Computed values

- orthorhombic Sr2Au2Bi (110) [Cmmm, No. 65], 13.5 Å slab: WC computed VBM–CBM gap 0.00 eV